Relaxed structures from a DFT study of Sc on B's site in BAs (F-43m)

They can include metastable forms and reference structures, such as a clean host or a free molecule. Learned potentials proposed many of the starting structures, and made any amorphous part.

A periodic cell (As108B107Sc), relaxed in HSE06:
216
Lattice="0 14.3535 0 -14.3535 0 0 0 0 14.3535" pbc="T T T"
B -7.18 2.392 0.004
B -2.503 2.483 0.016
B -9.552 4.801 0.01
B -4.826 4.825 0.003
B -0.018 4.795 0.018
B -11.962 7.173 0.004
B -7.168 7.185 0.003
B -2.397 7.182 0.002
B -9.529 9.528 0.003
B -4.773 9.581 -0.001
B -11.87 11.851 0.016
B -7.171 11.957 0.002
B -9.559 14.336 0.018
B -11.931 2.422 0.073
As -1.088 13.265 1.088
As -8.368 1.194 1.206
As -3.602 1.204 1.202
As -10.734 3.62 1.217
As -5.989 3.597 1.199
As -1.209 3.598 1.209
As -13.159 5.986 1.206
As -8.36 5.994 1.202
As -3.597 5.992 1.199
As -10.757 8.364 1.199
As -5.97 8.384 1.194
As -1.195 8.377 1.195
As -13.149 10.752 1.202
As -8.362 10.757 1.199
As -3.564 10.79 1.179
As -10.755 13.144 1.209
As -5.976 13.158 1.195
As -12.991 1.362 1.543
B -2.353 0.005 2.353
B -9.555 2.392 2.409
B -4.794 2.398 2.397
B -11.962 4.798 2.409
B -7.175 4.792 2.399
B -2.4 4.796 2.4
B -9.562 7.178 2.399
B -4.781 7.189 2.395
B -0.002 7.182 2.397
B -11.956 9.559 2.397
B -7.164 9.572 2.395
B -2.384 9.586 2.384
B -14.348 12.001 2.353
B -9.558 11.953 2.4
B -4.768 11.97 2.384
B -7.171 14.351 2.397
B -0.016 2.483 2.503
B -11.87 14.338 2.503
As -5.981 1.199 3.593
As -1.202 1.204 3.602
As -8.366 3.595 3.598
As -3.593 3.592 3.593
As -10.758 5.988 3.598
As -5.977 5.989 3.589
As -1.199 5.992 3.597
As -13.154 8.372 3.593
As -8.365 8.377 3.589
As -3.582 8.388 3.582
As -10.762 10.761 3.593
As -5.966 10.771 3.582
As -1.179 10.79 3.564
As -13.149 13.151 3.602
As -8.362 13.155 3.597
As -3.564 13.175 3.564
As -10.703 1.193 3.655
As -13.161 3.651 3.655
B -14.349 0.004 4.788
B -4.773 0.001 4.773
B -11.955 2.399 4.803
B -7.175 2.394 4.792
B -2.397 2.398 4.794
B -9.568 4.786 4.792
B -4.786 4.791 4.786
B -0.003 4.825 4.826
B -11.96 7.179 4.792
B -7.174 7.179 4.786
B -2.395 7.189 4.781
B -9.563 9.568 4.786
B -4.779 9.574 4.779
B 0.001 9.581 4.773
B -11.956 11.957 4.794
B -7.164 11.959 4.781
B -2.384 11.97 4.767
B -9.529 14.35 4.826
As -13.156 1.197 5.987
As -8.357 1.197 6.001
As -3.593 1.199 5.981
As -10.762 3.592 5.994
As -5.981 3.594 5.981
As -1.199 3.597 5.989
As -13.157 5.996 6.001
As -8.371 5.982 5.984
As -3.589 5.989 5.977
As -10.76 8.372 5.981
As -5.977 8.377 5.977
As -1.194 8.384 5.97
As -13.154 10.761 5.981
As -8.365 10.764 5.977
As -3.582 10.771 5.966
As -10.757 13.154 5.989
As -5.97 13.16 5.97
As -1.195 13.158 5.976
B -9.57 2.391 7.187
B -4.792 2.394 7.175
B -0.004 2.392 7.18
B -11.962 4.783 7.187
B -7.18 4.785 7.18
B -2.399 4.792 7.175
B -9.569 7.174 7.18
B -4.786 7.179 7.174
B -0.003 7.185 7.168
B -11.96 9.561 7.175
B -7.174 9.567 7.174
B -2.395 9.572 7.164
B -9.562 11.955 7.175
B -4.781 11.959 7.164
B -0.002 11.957 7.171
B -11.962 14.35 7.18
B -7.168 14.351 7.168
B -2.397 14.351 7.171
As -10.768 1.188 8.38
As -6.001 1.197 8.357
As -1.206 1.194 8.368
As -13.165 3.586 8.38
As -8.378 3.588 8.378
As -3.598 3.595 8.365
As -10.765 5.975 8.378
As -5.984 5.982 8.371
As -1.202 5.994 8.36
As -13.157 8.353 8.357
As -8.371 8.37 8.371
As -3.589 8.377 8.365
As -10.758 10.756 8.365
As -5.977 10.764 8.365
As -1.199 10.757 8.362
As -13.159 13.148 8.368
As -8.36 13.152 8.36
As -3.597 13.155 8.362
B -0.003 9.528 9.529
B -4.826 14.35 9.529
B -11.969 2.385 9.584
B -7.187 2.391 9.57
B -2.409 2.392 9.555
B -9.575 4.779 9.575
B -4.792 4.786 9.568
B -0.01 4.801 9.552
B -11.962 7.166 9.57
B -7.18 7.174 9.569
B -2.399 7.178 9.562
B -9.568 9.561 9.568
B -4.786 9.568 9.563
B -11.962 11.944 9.555
B -7.175 11.955 9.562
B -2.4 11.953 9.557
B -9.552 14.343 9.552
B -0.018 14.336 9.559
As -3.655 1.193 10.703
As -1.217 3.62 10.734
As -13.161 10.698 10.703
As -10.734 13.136 10.734
As -13.185 1.168 10.765
As -8.38 1.188 10.768
As -10.774 3.579 10.774
As -5.994 3.592 10.762
As -13.165 5.974 10.768
As -8.378 5.975 10.765
As -3.598 5.988 10.758
As -10.762 8.359 10.762
As -5.981 8.372 10.76
As -1.199 8.365 10.757
As -8.366 10.755 10.758
As -3.593 10.761 10.762
As -1.209 13.144 10.755
As -5.989 13.154 10.757
B -0.073 2.422 11.931
B -0.016 11.851 11.87
B -11.931 14.28 11.931
B -2.503 14.338 11.87
B -9.584 2.385 11.969
B -4.803 2.399 11.955
B -11.969 4.77 11.969
B -7.187 4.783 11.962
B -2.409 4.798 11.962
B -9.57 7.166 11.962
B -4.792 7.179 11.96
B -0.004 7.173 11.962
B -11.955 9.55 11.955
B -7.175 9.561 11.96
B -2.397 9.559 11.956
B -9.555 11.944 11.962
B -4.794 11.957 11.956
B -7.18 14.35 11.962
As -1.543 1.362 12.991
As -12.991 12.81 12.991
As -1.202 10.752 13.149
As -3.602 13.151 13.149
As -10.765 1.168 13.185
As -5.987 1.197 13.156
As -13.185 3.589 13.185
As -8.38 3.586 13.165
As -3.655 3.651 13.161
As -10.768 5.974 13.165
As -6.001 5.996 13.157
As -1.206 5.986 13.159
As -13.156 8.366 13.156
As -8.357 8.353 13.157
As -3.593 8.372 13.154
As -10.703 10.698 13.161
As -5.981 10.761 13.154
As -8.368 13.148 13.159
Sc -13.76 0.594 13.76
B -4.788 0.004 14.349
B -14.349 9.565 14.349
B -2.353 12.001 14.348

A periodic cell (As108B107Sc, charge +1, net moment 1 μB), relaxed in HSE06:
216
Lattice="0 14.3535 0 -14.3535 0 0 0 0 14.3535" pbc="T T T"
B -9.561 0 0
B -4.805 0.023 0.023
B -7.181 2.401 0.005
B -2.458 2.483 0.011
B -4.812 4.815 0.003
B 0 4.793 0
B -11.953 7.172 0.005
B -7.181 7.172 0.002
B -2.391 7.178 0.005
B -14.33 9.548 0.023
B -9.538 9.541 0.003
B -4.798 9.555 0.007
B -11.871 11.895 0.011
B -7.175 11.962 0.005
B -2.44 11.914 0.073
As -13.153 1.2 1.201
As -8.372 1.198 1.198
As -3.589 1.208 1.208
As -10.77 3.584 1.191
As -5.986 3.596 1.2
As -1.204 3.611 1.204
As -13.155 5.981 1.198
As -8.377 5.977 1.198
As -3.595 5.988 1.201
As -10.757 8.367 1.2
As -5.991 8.363 1.203
As -1.195 8.364 1.21
As -3.622 10.732 1.232
As -13.146 10.764 1.208
As -8.366 10.758 1.201
As -10.743 13.15 1.204
As -5.99 13.159 1.21
As -1.259 13.094 1.465
B -7.181 0.004 2.401
B -9.577 2.388 2.388
B -4.791 2.399 2.399
B -0.017 2.381 2.381
B -11.966 4.776 2.388
B -7.183 4.784 2.395
B -2.397 4.797 2.401
B -14.349 7.172 2.401
B -9.57 7.17 2.395
B -4.789 7.176 2.399
B -11.955 9.562 2.399
B -7.177 9.565 2.399
B -2.388 9.556 2.413
B -9.557 11.956 2.401
B -4.798 11.966 2.413
B -11.973 14.336 2.381
B -2.459 0.011 2.483
B -14.343 11.895 2.483
As -10.77 1.191 3.584
As -5.986 1.199 3.596
As -1.204 1.204 3.611
As -13.163 3.584 3.584
As -8.38 3.587 3.587
As -3.591 3.593 3.593
As -10.767 5.974 3.587
As -5.986 5.979 3.591
As -1.198 5.984 3.596
As -13.154 8.367 3.596
As -8.375 8.368 3.591
As -3.594 8.366 3.6
As -1.195 10.721 3.642
As -10.76 10.763 3.593
As -5.988 10.76 3.6
As -13.149 13.15 3.611
As -8.369 13.156 3.596
As -3.632 13.159 3.642
B -4.812 0.003 4.816
B 0 0 4.793
B -11.966 2.388 4.776
B -7.183 2.395 4.784
B -2.397 2.401 4.797
B -9.572 4.782 4.782
B -4.789 4.786 4.787
B -0.003 4.783 4.784
B -11.958 7.17 4.784
B -7.178 7.175 4.787
B -2.393 7.176 4.793
B -14.35 9.541 4.816
B -9.567 9.565 4.787
B -4.785 9.568 4.792
B -11.952 11.956 4.797
B -7.178 11.961 4.793
B -2.397 11.957 4.802
B -9.57 14.351 4.784
As -13.156 1.198 5.982
As -8.377 1.198 5.977
As -3.595 1.201 5.988
As -10.767 3.587 5.974
As -5.986 3.591 5.979
As -1.198 3.596 5.984
As -13.156 5.977 5.977
As -8.374 5.979 5.979
As -3.592 5.982 5.982
As -10.762 8.368 5.979
As -5.982 8.371 5.983
As -1.195 8.361 5.995
As -13.153 10.758 5.988
As -8.372 10.761 5.982
As -3.591 10.762 5.992
As -10.758 13.156 5.984
As -5.992 13.158 5.995
As -1.196 13.157 5.987
B -11.953 0.004 7.173
B -7.181 0.002 7.173
B -2.392 0.005 7.178
B -14.349 2.401 7.173
B -9.57 2.395 7.17
B -4.789 2.399 7.177
B -11.958 4.784 7.17
B -7.178 4.786 7.176
B -2.393 4.793 7.176
B -14.352 7.172 7.173
B -9.567 7.175 7.176
B -4.785 7.178 7.178
B -11.955 9.565 7.177
B -7.175 9.568 7.178
B -2.393 9.566 7.182
B -14.349 11.962 7.178
B -9.561 11.961 7.176
B -4.788 11.961 7.182
As -10.757 1.199 8.368
As -5.991 1.203 8.363
As -1.195 1.209 8.364
As -13.154 3.596 8.368
As -8.375 3.591 8.368
As -3.594 3.6 8.366
As -10.762 5.979 8.368
As -5.982 5.983 8.371
As -1.195 5.995 8.361
As -13.15 8.363 8.363
As -8.37 8.371 8.371
As -3.589 8.374 8.375
As -10.754 10.76 8.366
As -5.979 10.765 8.375
As -1.189 10.76 8.37
As -13.144 13.159 8.364
As -8.359 13.158 8.361
As -3.593 13.165 8.37
B -14.33 0.023 9.548
B -9.538 0.003 9.542
B -14.35 4.815 9.542
B -4.798 0.007 9.556
B -11.955 2.399 9.563
B -7.177 2.399 9.565
B -2.388 2.412 9.556
B -9.567 4.786 9.565
B -4.785 4.792 9.568
B -11.955 7.176 9.565
B -7.175 7.178 9.568
B -2.393 7.181 9.566
B -14.347 9.555 9.556
B -9.562 9.568 9.568
B -4.785 9.568 9.569
B -11.941 11.966 9.556
B -7.172 11.961 9.566
B -2.402 11.952 9.559
As -3.622 1.232 10.732
As -1.195 3.642 10.722
As -13.121 10.732 10.732
As -10.712 13.159 10.722
As -1.184 13.169 10.702
As -13.146 1.208 10.764
As -8.366 1.201 10.759
As -10.76 3.593 10.763
As -5.988 3.6 10.76
As -13.153 5.988 10.759
As -8.372 5.982 10.761
As -3.591 5.991 10.762
As -10.754 8.366 10.76
As -5.979 8.374 10.765
As -1.189 8.369 10.761
As -8.362 10.762 10.762
As -3.589 10.765 10.765
As -5.984 13.165 10.761
B -11.871 0.011 11.895
B -2.439 0.073 11.914
B -14.343 2.483 11.895
B -14.28 11.914 11.914
B -7.175 0.005 11.962
B -9.557 2.401 11.956
B -4.798 2.412 11.966
B -11.952 4.797 11.956
B -7.178 4.793 11.961
B -2.397 4.801 11.957
B -14.349 7.178 11.962
B -9.561 7.176 11.961
B -4.788 7.181 11.961
B -11.941 9.556 11.966
B -7.172 9.566 11.961
B -2.402 9.559 11.952
B -9.552 11.957 11.957
B -4.795 11.952 11.952
As -1.259 1.465 13.095
As -12.889 13.095 13.095
As -10.743 1.204 13.15
As -5.99 1.209 13.159
As -13.149 3.611 13.15
As -8.369 3.596 13.156
As -3.632 3.642 13.159
As -10.758 5.984 13.156
As -5.992 5.995 13.158
As -1.196 5.987 13.157
As -13.144 8.364 13.159
As -8.359 8.361 13.158
As -3.593 8.369 13.165
As -10.712 10.721 13.159
As -1.184 10.701 13.17
As -5.984 10.76 13.165
As -8.367 13.157 13.157
As -3.652 13.169 13.17
Sc -0.916 13.438 13.438
B -11.973 2.381 14.336
B -9.57 4.783 14.351

A periodic cell (As108B107Sc, charge +1, net moment 1 μB), relaxed in HSE06:
216
Lattice="0 14.3535 0 -14.3535 0 0 0 0 14.3535" pbc="T T T"
B -4.792 0.001 -0.001
B -7.178 2.392 0.004
B -2.482 2.459 0.01
B -9.555 4.799 0.006
B -4.815 4.813 0.002
B -0.023 4.806 0.022
B -11.961 7.176 0.004
B -7.172 7.182 0.001
B -2.4 7.182 0.003
B -9.541 9.539 0.002
B 0.001 9.561 -0.001
B -11.895 11.872 0.01
B -7.172 11.954 0.003
B -9.548 14.331 0.022
B -11.913 2.44 0.072
As -8.363 1.195 1.208
As -3.611 1.204 1.203
As -10.731 3.623 1.231
As -5.987 3.596 1.2
As -1.207 3.59 1.207
As -13.158 5.99 1.208
As -8.362 5.991 1.202
As -3.596 5.987 1.199
As -10.758 8.366 1.2
As -5.976 8.377 1.197
As -1.198 8.373 1.197
As -13.149 10.743 1.203
As -8.367 10.758 1.199
As -3.583 10.771 1.19
As -10.764 13.147 1.207
As -5.981 13.156 1.197
As -1.199 13.154 1.199
As -13.094 1.26 1.464
B -2.38 0.018 2.38
B -9.555 2.388 2.411
B -4.796 2.398 2.4
B -11.965 4.799 2.411
B -7.176 4.79 2.398
B -2.398 4.792 2.398
B -9.564 7.178 2.398
B -4.783 7.184 2.394
B -0.004 7.182 2.4
B -11.956 9.557 2.4
B -7.17 9.57 2.394
B -2.387 9.578 2.387
B -14.336 11.974 2.38
B -9.562 11.956 2.398
B -4.776 11.967 2.387
B -7.172 14.35 2.4
B -0.01 2.459 2.482
B -11.895 14.344 2.482
As -10.721 1.195 3.641
As -5.983 1.198 3.595
As -1.204 1.204 3.61
As -13.158 3.633 3.641
As -8.365 3.594 3.599
As -3.593 3.592 3.592
As -10.759 5.988 3.599
As -5.978 5.986 3.59
As -1.199 5.987 3.595
As -13.155 8.37 3.595
As -8.367 8.375 3.59
As -3.586 8.381 3.586
As -10.762 10.761 3.592
As -5.973 10.767 3.586
As -1.19 10.771 3.583
As -13.149 13.15 3.61
As -8.367 13.155 3.595
As -3.583 13.164 3.583
B -4.783 0.003 4.783
B 0.001 0.001 4.792
B -11.956 2.398 4.801
B -7.175 2.394 4.792
B -2.401 2.398 4.796
B -9.568 4.786 4.791
B -4.786 4.79 4.786
B -0.003 4.813 4.814
B -11.96 7.179 4.792
B -7.175 7.179 4.786
B -2.395 7.184 4.783
B -14.35 9.571 4.783
B -9.564 9.568 4.786
B -4.781 9.572 4.781
B -11.956 11.953 4.796
B -7.17 11.959 4.783
B -2.387 11.967 4.775
B -9.541 14.351 4.814
As -13.157 1.197 5.986
As -8.361 1.196 5.994
As -3.595 1.198 5.983
As -10.762 3.592 5.991
As -5.981 3.593 5.981
As -1.2 3.596 5.987
As -13.158 5.993 5.994
As -8.371 5.983 5.982
As -3.591 5.986 5.978
As -10.761 8.373 5.981
As -5.979 8.375 5.978
As -1.197 8.377 5.976
As -13.155 10.759 5.983
As -8.367 10.763 5.978
As -3.586 10.767 5.973
As -10.758 13.154 5.987
As -5.976 13.156 5.976
As -1.198 13.156 5.981
B -7.172 -0.001 7.171
B -9.565 2.393 7.181
B -4.792 2.394 7.175
B -0.004 2.392 7.177
B -11.96 4.788 7.181
B -7.178 4.786 7.177
B -2.398 4.79 7.176
B -9.568 7.176 7.177
B -4.786 7.179 7.175
B -0.001 7.182 7.171
B -11.96 9.561 7.175
B -7.175 9.568 7.175
B -2.395 9.57 7.169
B -9.564 11.955 7.176
B -4.783 11.959 7.169
B -0.004 11.954 7.172
B -11.961 14.35 7.177
B -2.4 14.35 7.172
As -10.76 1.189 8.369
As -5.994 1.196 8.36
As -1.209 1.195 8.363
As -13.164 3.594 8.369
As -8.374 3.59 8.374
As -3.599 3.594 8.365
As -10.764 5.98 8.374
As -5.983 5.983 8.37
As -1.203 5.991 8.362
As -13.158 8.359 8.36
As -8.371 8.371 8.37
As -3.591 8.375 8.367
As -10.759 10.755 8.365
As -5.978 10.763 8.367
As -1.199 10.758 8.366
As -13.158 13.145 8.363
As -8.362 13.151 8.362
As -3.596 13.155 8.366
B -0.003 9.539 9.54
B -0.023 14.331 9.547
B -4.815 14.351 9.54
B -11.951 2.403 9.558
B -7.181 2.393 9.565
B -2.412 2.388 9.555
B -9.568 4.786 9.568
B -4.791 4.786 9.567
B -0.006 4.799 9.554
B -11.96 7.173 9.565
B -7.178 7.176 9.567
B -2.398 7.178 9.564
B -9.568 9.562 9.567
B -4.786 9.568 9.564
B -11.965 11.942 9.555
B -7.176 11.955 9.564
B -2.398 11.955 9.562
B -9.555 14.348 9.554
As -13.169 1.185 10.701
As -3.641 1.195 10.721
As -1.232 3.622 10.731
As -13.158 10.712 10.721
As -10.731 13.122 10.731
As -8.369 1.189 10.76
As -10.764 3.589 10.764
As -5.991 3.592 10.761
As -13.164 5.985 10.76
As -8.374 5.98 10.764
As -3.599 5.988 10.759
As -10.762 8.363 10.761
As -5.981 8.373 10.76
As -1.2 8.366 10.758
As -8.365 10.755 10.759
As -3.593 10.761 10.762
As -1.207 13.147 10.763
As -5.987 13.154 10.758
B -0.073 2.44 11.913
B -0.01 11.872 11.894
B -11.914 14.281 11.913
B -2.482 14.344 11.894
B -9.558 2.403 11.951
B -4.801 2.398 11.956
B -11.951 4.795 11.951
B -7.181 4.788 11.96
B -2.412 4.799 11.965
B -9.565 7.173 11.96
B -4.792 7.179 11.96
B -0.004 7.176 11.961
B -11.956 9.553 11.956
B -7.175 9.561 11.96
B -2.401 9.557 11.955
B -9.555 11.942 11.965
B -4.796 11.953 11.955
B -7.178 14.35 11.961
As -1.464 1.26 13.094
As -1.204 10.743 13.149
As -13.094 12.89 13.094
As -3.611 13.15 13.149
As -10.701 1.185 13.169
As -5.987 1.197 13.156
As -8.369 3.594 13.164
As -3.641 3.633 13.158
As -13.169 3.653 13.169
As -10.76 5.985 13.164
As -5.994 5.993 13.157
As -1.209 5.99 13.158
As -13.157 8.367 13.156
As -8.361 8.359 13.157
As -3.595 8.37 13.155
As -10.721 10.712 13.158
As -5.984 10.759 13.155
As -8.363 13.145 13.158
Sc -13.437 0.916 13.437
B -2.38 11.974 14.335
B -4.783 9.571 14.35
